Task: estimate the r2SCAN with semicore states result for an In atom (bonded to 4 O at 2.01 to 2.15 Å) in amorphous 10:1:1 indium-gallium-zinc oxide (pristine structure from quench run 3) (remark: such values missed their lab check, which had only other elements; a learned potential made the glass; the sign means little, as η is near 1).
Answer: QCC C_Q for In-115 332 MHz

Task: estimate the LAK on r2SCAN geometries result for an In atom (neighbours O at 2.14, 2.17, 2.19, 2.24, 2.25 and 2.36 Å; nearest metal In at 3.13 Å; 2.77 Å from the defect) at interstitial H (charge +1; as a hydroxyl; nearest metals Zn at 2.3 Å, Zn at 2.4 Å, In at 2.4 Å, Zn at 2.4 Å and In at 2.8 Å) in a-InZnO (In:Zn = 1:2) (remark: such values missed their lab check, which had only other elements; a learned potential made the glass; the sign means little, as η is near 1).
Answer: QCC C_Q for In-115 156 MHz and η_Q 0.94

Task: estimate the r2SCAN result for an In atom (bonded to 6 O; 3.91 Å from the defect) at an O vacancy holding one H (charge +1; as H on metal; the missing O was bonded to 2 In and 1 Ga; nearest metals Ga at 1.9 Å, In at 2.1 Å, In at 2.5 Å, Ga at 3.5 Å and In at 3.5 Å) in amorphous InGaZnO4 (cooled at 270 K/ps) (remark: such values missed their lab check, which had only other elements; a learned potential made the glass).
Answer: QCC C_Q for In-115 255 MHz and η_Q 0.31

Q: What does LAK on r2SCAN geometries give for an In atom (bonded to 6 O at 2.18 to 2.44 Å) in amorphous In-Ga oxide (In:Ga = 1:2) (defect-free, quenched sample 2) (remark: such values missed their lab check, which had only other elements; a learned potential made the glass)?
A: The QCC C_Q for In-115 is 165 MHz.

Q: What does r2SCAN give for an In atom (bonded to 6 O; 2.74 Å from the defect) at interstitial H (charge +1; as a hydroxyl; nearest metals In at 2.5 Å, Ga at 2.7 Å, In at 2.7 Å, In at 2.8 Å and In at 3.1 Å) in amorphous 2:1:1 indium-gallium-zinc oxide (remark: such values missed their lab check, which had only other elements; a learned potential made the glass)?
A: The QCC C_Q for In-115 is -228 MHz and the η_Q is 0.54.

Task: estimate the HSE06 on r2SCAN geometries result for an In atom (bonded to 5 O; 3.79 Å from the defect) at an O vacancy holding one H (charge +1; as H on metal; the missing O was bonded to 1 In and 3 Zn; nearest metals Zn at 2.0 Å, In at 2.1 Å, Zn at 2.4 Å, Zn at 2.5 Å and Zn at 3.4 Å) in amorphous 3:1:2 indium-gallium-zinc oxide (remark: such values missed their lab check, which had only other elements; a learned potential made the glass).
Answer: QCC C_Q for In-115 175 MHz

Q: What does r2SCAN give for an In atom (bonded to 5 O; 2.95 Å from the defect) at interstitial H (charge -1; as H on metal; nearest metals Zn at 1.7 Å, Zn at 1.8 Å, In at 2.6 Å, In at 2.9 Å and Ga at 3.0 Å) in amorphous 5:1:6 indium-gallium-zinc oxide (remark: such values missed their lab check, which had only other elements; a learned potential made the glass; usually not the lowest form at this charge)?
A: The QCC C_Q for In-115 is 329 MHz and the η_Q is 0.30.

Task: estimate the LAK on r2SCAN geometries result for an In atom (with a share of the trapped electrons; neighbours O at 2.20, 2.21, 2.32 and 2.32 Å; nearest metal Zn at 2.87 Å; 1.9 Å from the defect) at an O vacancy (charge 0; the missing O was bonded to 1 In and 3 Zn; nearest metals Zn at 1.7 Å, In at 1.9 Å, Zn at 1.9 Å, Zn at 2.2 Å and Zn at 3.0 Å) in amorphous In-Zn oxide (In:Zn = 1:3) (remark: such values missed their lab check, which had only other elements; a learned potential made the glass; it may ionize in a larger cell).
Answer: QCC C_Q for In-115 -226 MHz and η_Q 0.70